With transition-state theory on rev-vdW-DF2//r²SCAN+rVV10, we obtain for the reaction O-H* + hexyne → O-(hexyne·H)* (hexyne = 3-hexyne) on β-Si3N4(0001) with 6.0 OH/nm² and 6.0 NH/nm² (1.50 nm² surface unit cell, gas-phase pressure of 10 Pa) (remark: this method missed its lab check on sticking probabilities; the slab has a lower form) a lg(r_net / s⁻¹) per site, competing pathways excluded, T = 150 °C of -13.1, a lg(r_net / s⁻¹) per site, competing pathways excluded, T = 250 °C of -10.6, a lg(r_net / s⁻¹) per site, competing pathways excluded, T = 350 °C of -8.9 and a lg(r_net / s⁻¹) per site, competing pathways excluded, T = 450 °C of -7.7.
Calculations on the reaction O-H* + Hf(OtBu)4 → O-Hf(OtBu)3* + tBuOH (Hf(OtBu)4 = tetrakis(tert-butoxo)hafnium) at a full inhibitor layer of trimethoxy(propyl)silane (bound by Si(nPr)(OMe)3 + H* → SiC5H13O2* + CH4O; 2.8 per nm²) on a-SiO2 slab with 4.1 surface OH per nm² (1.45 nm² surface unit cell, gas-phase pressure of 10 Pa) with transition-state theory on r²SCAN+rVV10 (remark: not checked against measurements; from a constrained structure, not a true saddle; one patch of a glass that a learned potential made; the final products' energy is unknown; the slab has a lower form; with estimated vibrations) yield a lg(r_net / s⁻¹) per site, competing pathways excluded, T = 150 °C of -53.1, a lg(r_net / s⁻¹) per site, competing pathways excluded, T = 250 °C of -44.6 and a lg(r_net / s⁻¹) per site, competing pathways excluded, T = 350 °C of -38.7.